First-principles data

We ran rev-vdW-DF2//r²SCAN+rVV10 on the reaction GeH2* → Ge* + H2(g) (elimination from an adsorbed fragment; the group's H leaves with one of its own H atoms) bridging neighbouring atoms of two dimers in one row (Si and Si) on clean Si(001)-(2×1) apart from the reaction site (2.36 nm² cell) (remark: not checked against measurements; a state with two lone dangling bonds may have a lower, spin-polarized form) and found that its activation barrier is 1.58 eV and its reverse barrier (from the adsorbed products) is 0.59 eV.

When the etch step (*O)Si(CH3)3 + HF(g) → (*O)SiF(CH3)2 + CH4(g) (HF replacing CH3) on silylated alpha-cristobalite SiO2 (101) surface, 2.4 O-SiMe3 and 2.4 OH per square nanometer (1.63 nm² cell) is calculated with r²SCAN+rVV10 (remark: this method missed its lab check on barriers), the activation barrier (from the adsorbed state) is 1.60 eV, the transition-state energy (relative to the separated reactants) is 1.19 eV and the reverse barrier (from the adsorbed products) is 3.16 eV.

When the reaction OH* + aniline → NHPh* + H2O on Si0.5Ge0.5(100), with OH on each dimer's Si and H on its Ge, on alternate sides of the row (1.22 nm² cell) is calculated with optB88-vdW//r²SCAN+rVV10 (remark: r2SCAN+rVV10 missed its lab check on barriers; one random arrangement of the alloy), the activation barrier (from the adsorbed state) is 1.48 eV and the transition-state energy (relative to the separated reactants) is 0.62 eV.

When the reaction N-H* + SiMe3(NMe2) → N-SiMe2(NMe2)* + CH4 (first ligand exchange) on (0001) surface of β-Si3N4 covered by 6.0 NH2 and 6.0 NH per nm² (1.50 nm² cell) is calculated with ωB97M-V//r²SCAN+rVV10 (remark: r2SCAN+rVV10 missed its lab check on barriers), the activation barrier (from the adsorbed state) is 2.51 eV, the transition-state energy (relative to the separated reactants) is 1.94 eV, the reverse barrier (from the adsorbed products) is 3.12 eV and the overall barrier (largest rise from any state to a later one, desorption included) is 2.51 eV.